Formula; Symmetry; Case; Theory; Remark; Result
bare a-HfO2; -; etch step CH2F2(g) → CH2F (on 1 Hf and 1 O) + F (on 1 Hf) (CH2F2 breaking its C-F bond), 1.19 nm² cell; transition-state theory on r2SCAN+rVV10; "not checked against measurements; one patch of a glass that a learned potential made"; "log10 r (r in s⁻¹ per free site) from the gas phase at 1 Torr, 250 °C 3.7; log10 r (r in s⁻¹ per free site) from the gas phase at 1 Torr, 600 °C 3.0; log10 of the rate constant (s⁻¹) from the adsorbed state at 25 °C 1.3; log10 of the rate constant (s⁻¹) from the adsorbed state at 250 °C 6.0; log10 of the rate constant (s⁻¹) from the adsorbed state at 600 °C 8.5"
diamond cubic Si; Fd-3m; Zn on Si's site next to a vacancy of Si, charge -2, spin 1, about C3v symmetry; DD-PBE0 on HSE06 geometries; "such values missed their lab check; not corrected for spin contamination"; "ZFS parameter D (spin-spin only) 561 MHz; spin-spin ZFS parameter abs(ESS) 0.00 MHz"
proton bound to O at the 180° domain wall on (11-20) in R3c LiTaO3; -; the Y wall, charge +1, defect at (0.625, 0.875, 0.25) of the non-polar parent's rhombohedral cell, one defect per 81 Å² of wall; PBEsol on r2SCAN+rVV10 geometries; not checked against measurements; barrier to domain-wall motion in the defect-free reference, same wall area 0.105 eV
substrate-free 1L 2H-MoSe2 with one Hf adatom; -; -; HSE06 hybrid DFT; "the same atoms are lower as another defect; such sites, shapes and spins missed their lab check"; "nearest-neighbor Hf–Se distance in charge state +2 2.56 Å; perpendicular height of the Hf atom above the sheet's outermost atomic plane for q = +2 1.65 Å; q_Bader(Hf), charge state +2 1.44 e; overall spin moment when the charge is +1 3 Bohr magnetons; nearest-neighbor Hf–Se distance in charge state +1 2.63 Å; perpendicular height of the Hf atom above the sheet's outermost atomic plane for q = +1 1.78 Å"
gaseous Rh(CO)2; -; name: dicarbonylrhodium; ωB97M-V without VV10//ωB97X-D3(BJ); -; dipole moment μ 2.61 D
a-InGaZnO (In:Ga:Zn = 1:3:6); -; "H atom (neighbours Ga at 1.59 Å (which has 3 O), Zn at 1.72 Å (4 O); nearest O at 2.29 and 2.48 Å) at an O vacancy holding one H (charge 0; as H on metal; the missing O was bonded to 1 Ga and 3 Zn; nearest metals Zn at 1.6 Å, Zn at 1.7 Å, Zn at 1.8 Å, Zn at 3.5 Å and Zn at 3.5 Å)"; HSE06 on r2SCAN geometries; "a learned potential made the glass; this form is never the stable one in HSE06"; atomic s spin population ρs in the PAW sphere 0.003 electrons
SiI3OC(CH3)(CHC(CH3)(O)) adsorbed on Co/Si-terminated CoSi(100); -; -; rev-vdW-DF2; a lower, chelated state may have been missed; "shortest C–Co bond length between adsorbate and surface 2.07 Å; shortest O–Si bond length between adsorbate and surface 1.72 Å; shortest I–Co bond length between adsorbate and surface 2.59 Å; maximum C–C bond distance in the adsorbate 1.51 Å; maximum C-O bond length within the adsorbate 1.41 Å; O–Si bond length in the adsorbate 1.65 Å"
single gas-phase pair of neutral Cr and Xe atoms; -; lowest electronic state found, the interaction energy over the bare nuclei's repulsion; scalar-relativistic r2SCAN; not checked against measurements; "screening function at an interatomic distance of 0.3 Å 0.131; screening function at an interatomic distance of 0.35 Å 0.104; screening function at an interatomic distance of 0.4 Å 0.0833; screening function at an interatomic distance of 0.45 Å 0.0679; screening function at an interatomic distance of 0.5 Å 0.0548; screening function at an interatomic distance of 0.6 Å 0.0357"
a-Si3N4 with 4.3 NH2/nm² and 4.3 NH/nm²; -; "reaction MoF6 → MoF5* + F* at a full inhibitor layer of acetic acid (bound by AcOH + NH2* → C2H3O2* + NH3; 4.3 per nm²), less one molecule per cell,, 1.16 nm² cell"; r2SCAN+rVV10; "one patch of a glass that a learned potential made; the slab has a lower form"; "Bader partial charge on the reacting Si atom in the transition-state structure 3.22 e; Bader partial charge on the reacting N atom in the transition-state structure -1.62 e; Bader partial charge on the reacting Mo atom in the transition-state structure 3.06 e; Bader partial charge on the reacting F atom in the transition-state structure -0.81 e"
SiH2(NHtBu)2 adsorbed on Ge(100)-(2×1), with one H on each dimer atom; -; coverage 0.39 per nm², intact; rev-vdW-DF2//r2SCAN+rVV10; not checked against measurements; electronic adsorption energy ΔE_ads, exothermic negative -0.49 eV
heavily N-doped Si3Ge (P-4m2) with 2.08% substitution on the Si sublattice (7.5×10²⁰ cm⁻³); -; ordered alloy, periodic array of neutral dopants, site beside 4 Si, at the undoped r2SCAN lattice, site symmetry m, no spin-orbit coupling; r2SCAN meta-GGA; "not checked against measurements; other states lie between the host-like edges"; computed eigenvalue gap between occupied and empty bands of the doped system on the k-mesh used 0.461 eV
clean iridium (111) surface; -; inhibitor layer of aniline (bound by aniline → aniline*), 1.59 nm² cell, 0.6 molecules per nm²; transition-state theory on optB88-vdW//r2SCAN+rVV10; r2SCAN+rVV10 missed its lab check on layers' densities and losses; "log10 k_des (k_des in s⁻¹) for desorption of the intact molecule at 150 °C -5.3; log10 k_des (k_des in s⁻¹) for desorption of the intact molecule at 250 °C -0.4; log10 k_des (k_des in s⁻¹) for desorption of the intact molecule at 350 °C 3.0; log10 k_des (k_des in s⁻¹) for desorption of the intact molecule at 450 °C 5.4"
reaction HF* → F* + H* on Si/Ti-terminated C54-TiSi2(131) (axes a < b < c); -; -; rev-vdW-DF2; this method missed its lab check; "activation energy from the adsorbed reactant 0.00 eV; transition-state level on the energy profile, with the gas-phase reactant as zero -0.80 eV"
the reaction SiFI3* → SiI3* + F* on Ni/Si-terminated NiSi(111); -; -; optB88-vdW//rev-vdW-DF2; not checked against measurements; ΔrE for separately adsorbed species -1.54 eV
gaseous Hf(cyclo[NSiH2NHSiH2])(N(CH3)2)3; -; -; ωB97X-D3(BJ); -; μ 0.73 D
polar Pca2₁ phase of ZrO2 with 3.12 cat.% Mg and 6.25 cat.% Ta; -; stress-free, one quasi-random Zr29Ta2MgO64 cell, single domain, axis 1 the long one and 3 along the polarization as counted from fluorite; DFT-LDA; not checked against measurements; "piezoelectric modulus e33 -1.78 C m⁻²; piezoelectric modulus e31 -1.33 C m⁻²; piezoelectric modulus e32 -1.71 C m⁻²; piezoelectric modulus e15 -0.20 C m⁻²; piezoelectric modulus e24 0.77 C m⁻²"